Computed values

- 4H-SiC [P63mc], Te on Si's site: the study of a defect in HSE06 (with r²SCAN's lattice and size correction) defect's donor level by HSE06, below the conduction-band bottom 0.70 eV, defect's deepest level by HSE06, from the nearer band edge 0.87 eV
- SrAl2S4 [Fddd], La_Sr center: the study of a defect in HSE06 (with r²SCAN's lattice and size correction) defect's donor level by HSE06, below the conduction-band bottom 1.02 eV, defect's acceptor level by HSE06, above the valence-band top 4.70 eV, defect's deepest level by HSE06, from the nearer band edge 1.02 eV